Simulation summary

1. orthorhombic hafnium germanate (HfGeO4) (Pmn21, no. 31): r2SCAN meta-GGA (remark: without LO-TO splitting) ω_max(Γ) 834 1/cm
2. tetragonal RbCsBr2F2 (I4mm, no. 107): PET-MAD-S 1.6 (machine-learned potential) (remark: without LO-TO splitting) ω_max(Γ) 291 1/cm